Task: estimate the HSE result for Sr on Hf's site next to W on Hf's site in monoclinic HfO2 in P21/c (in its lowest form at each charge) (remark: the supercell may bias an open shell's anisotropy; not checked against measurements).
Answer: change in defect formation energy at -1.5% volumetric strain under hydrostatic deformation, charge state -1, Fermi level at the VBM 155 meV, change in defect formation energy at +1.5% volumetric strain under hydrostatic deformation, charge state -1, Fermi level at the VBM -157 meV, ΔE_form (+2% biaxial strain, (001) plane, q = -1, EF at VBM) -408 meV, change in defect formation energy at -1% strain under uniaxial stress along [100], charge state -1, Fermi level at the VBM 96 meV and change in defect formation energy at +1% strain under uniaxial stress along [100], charge state -1, Fermi level at the VBM -104 meV

Q: What does HSE give for As on Ge's site next to Sb on Ge's site in rutile GeO2 in P42/mnm (in its lowest form at each charge) (remark: the pair may not be bound; not checked against measurements)?
A: The change in defect formation energy at -1.5% volumetric strain under hydrostatic deformation, charge state +2, Fermi level at the VBM is 154 meV, the change in defect formation energy at +1.5% volumetric strain under hydrostatic deformation, charge state +2, Fermi level at the VBM is -151 meV, the ΔE_form (-2% biaxial strain, (001) plane, q = +2, EF at VBM) is 226 meV, the ΔE_form (+2% biaxial strain, (001) plane, q = +2, EF at VBM) is -270 meV, the change in defect formation energy at -1% strain under uniaxial stress along [100], charge state +2, Fermi level at the VBM is 19 meV and the change in defect formation energy at +1% strain under uniaxial stress along [100], charge state +2, Fermi level at the VBM is -48 meV.

Task: estimate the HSE result for the C-Ga pair (C_O–Ga_Zr) in monoclinic zirconia (most stable geometry for each charge state) (remark: the supercell may bias an open shell's anisotropy; not checked against measurements).
Answer: change in defect formation energy at -1.5% volumetric strain under hydrostatic deformation, charge state +2, Fermi level at the VBM 41 meV, change in defect formation energy at +1.5% volumetric strain under hydrostatic deformation, charge state +2, Fermi level at the VBM -87 meV, ΔE_form (-2% biaxial strain, (001) plane, q = +2, EF at VBM) 200 meV, ΔE_form (+2% biaxial strain, (001) plane, q = +2, EF at VBM) -338 meV, change in defect formation energy at -1% strain under uniaxial stress along [100], charge state +2, Fermi level at the VBM 64 meV and change in defect formation energy at +1% strain under uniaxial stress along [100], charge state +2, Fermi level at the VBM -79 meV

Task: estimate the HSE result for the Cu-Si pair (Cu_Ga–Si_Ga) in GaAs (gallium arsenide) (most stable geometry for each charge state).
Answer: formation energy relative to the unstrained crystal at -1.5% hydrostatic volume strain, defect charge 0 -60 meV, formation energy relative to the unstrained crystal at +1.5% hydrostatic volume strain, defect charge 0 56 meV, formation energy shift for q = 0 under -2% in-plane biaxial strain on (001), energetically preferred orientation -164 meV, formation energy shift for q = 0 under +2% in-plane biaxial strain on (001), energetically preferred orientation 15 meV, ΔE_form (-1% strain, uniaxial stress ∥ [110], q = 0, most stable orientation) -73 meV and ΔE_form (+1% strain, uniaxial stress ∥ [110], q = 0, most stable orientation) 1 meV

Task: estimate the HSE result for the Ga-Si pair (Ga_Si–Si_C) in 4H-silicon carbide (most stable geometry for each charge state) (remark: the pair may not be bound; not checked against measurements).
Answer: change in defect formation energy at -1.5% volumetric strain under hydrostatic deformation, charge state -1, Fermi level at the VBM 426 meV, change in defect formation energy at +1.5% volumetric strain under hydrostatic deformation, charge state -1, Fermi level at the VBM -417 meV, ΔE_form (-2% biaxial strain, (001) plane, q = -1, EF at VBM) 927 meV, ΔE_form (+2% biaxial strain, (001) plane, q = -1, EF at VBM) -1065 meV, change in defect formation energy at -1% strain under uniaxial stress along [100] for charge state -1, most favorable orientation, Fermi level at the VBM 121 meV and change in defect formation energy at +1% strain under uniaxial stress along [100] for charge state -1, most favorable orientation, Fermi level at the VBM -247 meV

Q: What does HSE give for Ca on Ga's site next to Ge on Ga's site in wurtzite GaN in P63mc (in its lowest form at each charge) (remark: not checked against measurements)?
A: The change in defect formation energy at -1.5% volumetric strain under hydrostatic deformation, charge state +1, Fermi level at the VBM is 190 meV, the change in defect formation energy at +1.5% volumetric strain under hydrostatic deformation, charge state +1, Fermi level at the VBM is -187 meV, the ΔE_form (-2% biaxial strain, (001) plane, q = +1, EF at VBM) is 460 meV, the ΔE_form (+2% biaxial strain, (001) plane, q = +1, EF at VBM) is -358 meV, the change in defect formation energy at -1% strain under uniaxial stress along [100] for charge state +1, most favorable orientation, Fermi level at the VBM is 110 meV and the change in defect formation energy at +1% strain under uniaxial stress along [100] for charge state +1, most favorable orientation, Fermi level at the VBM is -52 meV.

Task: estimate the HSE result for the Ti-H pair (Ti_Mg–Hᵢ) in MgO (magnesium oxide) (most stable geometry for each charge state) (remark: not checked against measurements).
Answer: change in defect formation energy at -1.5% volumetric strain under hydrostatic deformation, charge state +1, Fermi level at the VBM 86 meV, change in defect formation energy at +1.5% volumetric strain under hydrostatic deformation, charge state +1, Fermi level at the VBM -82 meV, change in defect formation energy at -2% biaxial strain in the (001) plane, most favorable orientation, charge state +1, Fermi level at the VBM 195 meV, change in defect formation energy at +2% biaxial strain in the (001) plane, most favorable orientation, charge state +1, Fermi level at the VBM -134 meV, change in defect formation energy at -1% strain under uniaxial stress along [110] for charge state +1, most favorable orientation, Fermi level at the VBM 52 meV and change in defect formation energy at +1% strain under uniaxial stress along [110] for charge state +1, most favorable orientation, Fermi level at the VBM -8 meV

Task: estimate the HSE result for Fe on Si's site in beta-Si3N4 in P63/m (in its lowest form at each charge) (remark: the supercell may bias an open shell's anisotropy; not checked against measurements).
Answer: change in defect formation energy at -1.5% volumetric strain under hydrostatic deformation, charge state -2, Fermi level at the VBM 252 meV, change in defect formation energy at +1.5% volumetric strain under hydrostatic deformation, charge state -2, Fermi level at the VBM -253 meV, ΔE_form (-2% biaxial strain, (001) plane, q = -2, EF at VBM) 390 meV, ΔE_form (+2% biaxial strain, (001) plane, q = -2, EF at VBM) -479 meV, change in defect formation energy at -1% strain under uniaxial stress along [100] for charge state -2, most favorable orientation, Fermi level at the VBM 18 meV and change in defect formation energy at +1% strain under uniaxial stress along [100] for charge state -2, most favorable orientation, Fermi level at the VBM -102 meV